Simulation summary

TmRu2 (P63/mmc) by r2SCAN → calculated density 11.98 g/cm³, energy relative to the most stable decomposition products -97 meV/atom, density of states at the Fermi energy 1.03 per eV per atom
Mg2Co3AlS8 (R-3m) by r2SCAN → r2SCAN-BTE κ_l ∥ a at 300 K 18.73 W m⁻¹ K⁻¹, κ_ph(300 K) parallel to b from the Peierls–Boltzmann equation at the r²SCAN level 18.73 W m⁻¹ K⁻¹, phonon thermal conductivity along the c axis at 300 K from r2SCAN Boltzmann transport calculations 17.30 W m⁻¹ K⁻¹, phonon MFP at 50% of cumulative κ_L at 300 K from the Boltzmann transport equation with r2SCAN 109.3 nm, average lattice thermal conductivity κ_L at 300 K without isotope scattering (Boltzmann transport equation, r2SCAN) 18.51 W m⁻¹ K⁻¹, relative weight of four-phonon processes in the scattering of heat-conducting phonons at 300 K (r2SCAN Boltzmann transport) 3.4 %
LiMgGaF6(110) slab (P42nm) by r2SCAN → surface energy σ 0.72 J/m²
Pr3Sb2Te (Immm) by r2SCAN+rVV10, with independent particles → film k at 248 nm 2.14, refractive index n of the film at 248 nm 2.33
La3YO (Pm-3m) by linear response in r2SCAN → electron-phonon coupling constant λ 0.538
beta-HfMo2O8 (C2/c) by HSE06 → largest principal value of the lattice thermal conductivity tensor at 300 K (HSE06, phonon BTE) 3.03 W m⁻¹ K⁻¹
La2Pt4Al3 (Cmce) by r2SCAN → modulus of elasticity in shear 40 GPa, E-modulus 109 GPa
molybdenum sesquioxide (R-3c), temperature: 300, mass of: O, mass: 40.0 by Boltzmann equation in the hybrid HSE06, with O's mass set to 40 (remark: without scattering by electrons) → HSE06 Boltzmann-transport mean phonon thermal conductivity at 300 K with mass substitution on one element 31.05 W m⁻¹ K⁻¹, lattice thermal conductivity along the most conductive direction at 300 K from the Boltzmann transport equation (HSE06, atomic mass of one element changed) 37.48 W m⁻¹ K⁻¹, phonon thermal conductivity κ_ph in the lowest-κ direction at 300 K, from the Boltzmann equation with the HSE06 hybrid functional and a modified mass for one element 27.83 W m⁻¹ K⁻¹, phonon thermal conductivity anisotropy (highest/lowest direction) at 300 K from the Boltzmann equation in HSE06, with mass substitution on one element 1.35, average isotopically pure lattice thermal conductivity at 300 K (BTE, HSE06, atomic mass of one element changed) 33.64 W m⁻¹ K⁻¹, HSE06 phonon BTE thermal conductivity in the a direction at 300 K with a modified mass for one atomic species 27.83 W m⁻¹ K⁻¹
SrCa2WN4 (Pbca) by HSE06 → net magnetic moment μ 0.00 μ_B/atom
Mg3CdSe4 (P-43m) by ensemble Monte Carlo (on r2SCAN's valleys corrected by HSE06) → transient electron drift velocity averaged over the initial 50 nm at 100 kV/cm 2.03 10⁷ cm/s, electron drift velocity v_d at E = 100 kV/cm 1.60 10⁷ cm/s
ThAsSe (P4/nmm), wavelength: 555, thickness: 200 by PBEsol → CIELAB b* -9, C* 9, solar absorption efficiency of a flat surface 51 %, luminous transmittance in daylight (200 nm film) 0.00 %, energy width of the hyperbolic regime 0.97 eV, difference in %R between polarizations (λ = 555 nm) 13 points
FeB2O4 (P-1) by Boltzmann equation in r2SCAN+U (remark: without scattering by spins) → lattice thermal conductivity anisotropy κ_max/κ_min at 300 K (r2SCAN+U) 2.26, lattice thermal conductivity κ_l along the lowest-conductivity direction, calculated with r²SCAN+U at 300 K 8.27 W m⁻¹ K⁻¹, directionally averaged κ_L at 300 K (BTE, r2SCAN+U) 13.12 W m⁻¹ K⁻¹